Simulation summary

When tetragonal Ti2Ru3RhAl2 (#119) is calculated with AM05, the density of states within about 0.2 eV of the Fermi level is 0.492 states/eV per atom.
When tetragonal CaInGaTe4 (#82) is calculated with PBEsol, the mean electron effective mass is 0.22 electron masses.